crystal; space group; functional; result
Mg4MoRh5; P4/mmm; r²SCAN; "states at the Fermi level per eV per atom of its element (Mo 4d) 1.29; states at the Fermi level per eV per atom of its element (Rh 4d) 0.56"
Ba2Au2Al6Ge3; I4mm; r²SCAN; "states at the Fermi level per eV per atom of its element (Ba 5d) 0.28; states at the Fermi level per eV per atom of its element (Au 5d) 0.046; states at the Fermi level per eV per atom of its element (Al 3p) 0.17; states at the Fermi level per eV per atom of its element (Ge 4s) 0.019; states at the Fermi level per eV per atom of its element (Ge 4p) 0.18"
Co2Pt3Zn; P4/mmm; r²SCAN; "states at the Fermi level per eV per atom of its element (Co 3d) 0.98; states at the Fermi level per eV per atom of its element (Pt 5d) 0.27; states at the Fermi level per eV per atom of its element (Zn 3d) 0.009"
Rb6Au4F; P4/mnc; r²SCAN; "states at the Fermi level per eV per atom of its element (Au 5d) 0.010; states at the Fermi level per eV per atom of its element (F 2p) 0.020"
KAmW4O12; P4/mmm; r2SCAN+U; "states at the Fermi level per eV per atom of its element (Am 6d) 0.024; states at the Fermi level per eV per atom of its element (Am 5f) 0.78; states at the Fermi level per eV per atom of its element (W 5d) 0.46; states at the Fermi level per eV per atom of its element (O 2p) 0.045"
V3Mo2Cr; Cmmm; r²SCAN; "states at the Fermi level per eV per atom of its element (V 3d) 0.90; states at the Fermi level per eV per atom of its element (Mo 4d) 0.40; states at the Fermi level per eV per atom of its element (Cr 3d) 0.52"
FeRh12Pt3; P4/mmm; r²SCAN; "states at the Fermi level per eV per atom of its element (Fe 3d) 0.44; states at the Fermi level per eV per atom of its element (Rh 4d) 1.38; states at the Fermi level per eV per atom of its element (Pt 5d) 1.09"
TiRhZn2; Pmmn; r²SCAN; "states at the Fermi level per eV per atom of its element (Ti 3d) 1.00; states at the Fermi level per eV per atom of its element (Rh 4d) 0.35; states at the Fermi level per eV per atom of its element (Zn 3d) 0.011"